DFT results

Task: estimate the r2SCAN+rVV10 result for tris(dimethylamino)silane adsorbed on a full inhibitor layer of butanethiol (bound by BuSH → C4H9S* + ½ H2; 6.1 per nm²), less one molecule per cell, on clean W(110) surface (1.48 nm² surface unit cell) (remark: the reference layer relaxed to a lower form).
Answer: interatomic distance of the closest molecule–inhibitor hydrogen–hydrogen pair 2.26 Å, Δz of the precursor's Si from the undisturbed layer's top heavy atom, positive above it 3.1 Å and net Bader charge of the adsorbed molecule 0.01 e

Q: What does r2SCAN+rVV10 give for dimethylbis(methylcyclopentadienyl)hafnium adsorbed on a full inhibitor layer of butanethiol (bound by BuSH → C4H9S* + ½ H2; 5.7 per nm²), less one molecule per cell, on clean Ru(0001) surface (1.57 nm² surface unit cell)?
A: The interatomic distance of the closest molecule–inhibitor hydrogen–hydrogen pair is 2.07 Å, the Δz of the precursor's Hf from the undisturbed layer's top heavy atom, positive above it is 2.6 Å and the net Bader charge of the adsorbed molecule is 0.01 e.

Q: What does r2SCAN+rVV10 give for (cyclopentadienyl)tris(dimethylamido)hafnium adsorbed on a full inhibitor layer of butanoic acid (bound by nPrCOOH → C4H7O2* + ½ H2; 6.1 per nm²) on clean Cu(111) surface (1.48 nm² surface unit cell)?
A: The interatomic distance of the closest molecule–inhibitor hydrogen–hydrogen pair is 2.21 Å, the Δz of the precursor's Hf from the undisturbed layer's top heavy atom, positive above it is 3.9 Å and the net Bader charge of the adsorbed molecule is 0.01 e.

Task: estimate the r2SCAN+rVV10 result for bis(cyclopentadienyl)nickel adsorbed on a full inhibitor layer of butanethiol (bound by BuSH → C4H9S* + ½ H2; 5.6 per nm²), less one molecule per cell, on pristine (100) surface of TiN (1.78 nm² surface unit cell) (remark: the reference layer relaxed to a lower form).
Answer: interatomic distance of the closest molecule–inhibitor hydrogen–hydrogen pair 2.19 Å, Δz of the precursor's Ni from the undisturbed layer's top heavy atom, positive above it 2.1 Å and net Bader charge of the adsorbed molecule 0.02 e

Task: estimate the r2SCAN+rVV10 result for bis(ethylcyclopentadienyl)ruthenium adsorbed on a full inhibitor layer of 3-hexyne (bound by hexyne + H* → C6H11*; 2.8 per nm²) on native cobalt oxide, modelled as wurtzite CoO(0001) with 5.7 bridging OH/nm² (1.40 nm² surface unit cell).
Answer: interatomic distance of the closest molecule–inhibitor hydrogen–hydrogen pair 2.21 Å, Δz of the precursor's Ru from the undisturbed layer's top heavy atom, positive above it 2.3 Å and net Bader charge of the adsorbed molecule 0.01 e

Q: What does r2SCAN+rVV10 give for tricarbonyl(trimethylenemethane)ruthenium adsorbed on a full inhibitor layer of (dimethylamino)dimethyl(octyl)silane (bound by SiMe2(nOct)(NMe2) + H* → SiC10H23* + C2H7N; 2.8 per nm²) on amorphous SiO2 surface with an OH density of 4.1 nm⁻² (1.45 nm² surface unit cell) (remark: one patch of a glass that a learned potential made; the slab has a lower form)?
A: The interatomic distance of the closest molecule–inhibitor hydrogen–hydrogen pair is 2.16 Å, the Δz of the precursor's Ru from the undisturbed layer's top heavy atom, positive above it is -4.1 Å and the net Bader charge of the adsorbed molecule is -0.02 e.